First-principles data

crystal & system & theory & remark & result \\
\hline
clean (10-10)-oriented AlN surface & C atom (in C6H16NSi; bonded to 3 H and C; C-C 1.53 Å) of reacted SiH3(NiPr2) (split into C6H16NSi (on Al and N) and H (on Al)), at a coverage of 1.08/nm² & r2SCAN on r2SCAN+rVV10 geometries & other products may be lower & Bader charge on C in the ground state 0.00 e; Bader charge of C with the core hole (hole charge included) -1.11 e; adsorbate's uptake of Bader electrons in response to core ionisation (overstates the charge transfer) 0.14 \\
Ru(0001), with a full layer of H in fcc hollows & C atom (in a molecule with no bond to the surface; bonded to 3 H and O; 3.7 Å above the adsorbate-free surface's top heavy atom; one of 3 alike) of intact adsorbed Hf(OMe)4, coverage 0.99 per nm² & r2SCAN on r2SCAN+rVV10 geometries & the hole is probably overscreened in this small cell & Bader charge of C with the core hole (hole charge included) -0.53 e; adsorbate's uptake of Bader electrons in response to core ionisation (overstates the charge transfer) 0.23 \\
surface-hydroxylated m-ZrO$_{2}$(-111) (4.5 OH_br/nm²) & C atom (bonded to 2 H, N and C; one of 4 alike) of intact adsorbed Zr(NEtMe)4, at a coverage of 0.75/nm² & r2SCAN on r2SCAN+rVV10 geometries & a bond of the surface opens & Bader charge on C in the ground state 0.41 e; Bader charge of C with the core hole (hole charge included) -0.73 e; adsorbate's uptake of Bader electrons in response to core ionisation (overstates the charge transfer) 0.15; initial-state ΔBE(C 1s) range across like atoms (max − min) 0.33 eV \\
amorphous HfO$_{2}$ surface with F at an areal density of 6.7 atoms/nm² & C atom (bonded to 3 H and C; C-C 1.52 Å) of intact adsorbed Ru(EtCp)2, at a coverage of 0.84/nm² & r2SCAN on r2SCAN+rVV10 geometries & one small patch, and a learned potential made the glass; the surface is metastable, as it has a lower form & Bader charge on C in the ground state 0.03 e; Bader charge of C with the core hole (hole charge included) -1.09 e; adsorbate's uptake of Bader electrons in response to core ionisation (overstates the charge transfer) 0.06 \\
amorphous SiO2 with 4.1 F per nm² & C atom (bonded to 2 N, and to Si of the surface) of intact adsorbed 1,3-dimethylimidazol-2-ylidene, coverage 0.69 per nm² & r2SCAN on r2SCAN+rVV10 geometries & one small patch, and a learned potential made the glass; the surface is metastable, as it has a lower form & Bader charge on C in the ground state 0.61 e; Bader charge of C with the core hole (hole charge included) -0.22 e; adsorbate's uptake of Bader electrons in response to core ionisation (overstates the charge transfer) 0.18 \\
clean (111)-oriented Cu$_{2}$O surface & C atom (bonded to H and 2 C; one of 3 alike) of intact adsorbed pyridine, at a coverage of 0.81/nm² & r2SCAN on r2SCAN+rVV10 geometries & another termination may be more stable; the surface is metastable, as it has a lower form; includes a rearrangement of the slab & Bader charge on C in the ground state 0.13 e; initial-state ΔBE(C 1s) range across like atoms (max − min) 0.29 eV \\
hydroxylated (0001) surface of α-Al$_{2}$O$_{3}$ with OH coverages of 5.1 nm⁻² (terminal) and 5.1 nm⁻² (bridging) & C atom (bonded to 3 H and C) of intact adsorbed EtOH, at a coverage of 0.73/nm² & r2SCAN on r2SCAN+rVV10 geometries & a bond of the surface opens & Bader charge on C in the ground state -0.05 e; Bader charge of C with the core hole (hole charge included) -1.13 e; adsorbate's uptake of Bader electrons in response to core ionisation (overstates the charge transfer) 0.09 \\
4H-silicon carbide & pair made of Sc on the Si site and the F interstitial, 4H polytype, charge 0, on the C site with 4 Si at 1.89 Å and the Si site with 4 C at 1.88 to 1.89 Å, atom: C with 1 F at 1.43 Å and 3 Si at 1.87 Å, 1.4 Å from the defect & r²SCAN & - & ground-state Bader charge of C -1.49 e; Bader charge difference Δq of C (defective minus pristine crystal) 1.24 e \\
bare Si(111), with adatoms and rest atoms (2×2) & C atom (bonded to 3 H and O) of intact adsorbed MeOH, coverage 0.65 per nm² & r2SCAN on r2SCAN+rVV10 geometries & the real surface's full reconstruction is left out & Bader charge on C in the ground state 0.34 e \\
amorphous InGaZnO4 with 6.9 OH per nm² & C atom (bonded to H and 2 C; C-C 1.41 to 1.42 Å) of intact adsorbed Pt(MeCp)Me3, coverage 0.86 per nm² & r2SCAN on r2SCAN+rVV10 geometries & one small patch, and a learned potential made the glass; the surface is metastable, as it has a lower form; partly dissociated, with a bond stretched by over 18%; a bond of the surface opens & Bader charge on C in the ground state -0.09 e; Bader charge of C with the core hole (hole charge included) -1.22 e; adsorbate's uptake of Bader electrons in response to core ionisation (overstates the charge transfer) 0.18 \\